{"compound": "CaNd5P2S4", "space_group": "C2/m, no. 12", "method": "DFT-r2SCAN", "photon-energy span of the optically clear window above the lowest-lying plasmon mode [eV]": 0.23, "spectral width of the hyperbolic region [eV]": 0.00, "metric chroma (C*)": 22, "CIE 1976 lightness (L*)": 39, "a* (redness/greenness)": -6, "b*": -21}
{"compound": "Hf2N2Cl", "space_group": "P-3m1, no. 164", "method": "DFT-r2SCAN", "photon-energy span of the optically clear window above the lowest-lying plasmon mode [eV]": 0.00, "spectral width of the hyperbolic region [eV]": 0.22, "metric chroma (C*)": 29, "CIE 1976 lightness (L*)": 43, "a* (redness/greenness)": 28, "b*": 8}
{"compound": "Ga2AlO4", "space_group": "Imma, no. 74", "method": "DFT-r2SCAN", "photon-energy span of the optically clear window above the lowest-lying plasmon mode [eV]": 3.80, "spectral width of the hyperbolic region [eV]": 1.16, "metric chroma (C*)": 32, "CIE 1976 lightness (L*)": 44, "a* (redness/greenness)": -20, "b*": 24}
{"compound": "KBa2Ag3Te6", "space_group": "Pmmn, no. 59", "method": "r2SCAN+rVV10", "photon-energy span of the optically clear window above the lowest-lying plasmon mode [eV]": 0.02, "spectral width of the hyperbolic region [eV]": 1.60, "metric chroma (C*)": 16, "CIE 1976 lightness (L*)": 48, "a* (redness/greenness)": 10, "b*": -12}